First-principles data

With derived from displacements and Berry phases for the dielectric response (r2SCAN+U), we obtain for Ca5CuO6 (C2/m) a lowest polar vibration of 74 cm⁻¹.
Calculations on cubic La2 O7 Pd2 (#227) with r2SCAN+rVV10 yield a volume of 13.1 Å³ per atom.
Calculations on trigonal K3 O8 V3 (#164) with r2SCAN yield a net moment of 0.00 μB per atom.
With r2SCAN+rVV10, we obtain for alpha-GeSe a lattice thermal conductivity in its best direction at 300 K by the Boltzmann equation in r2SCAN of 9.00 W/(m K).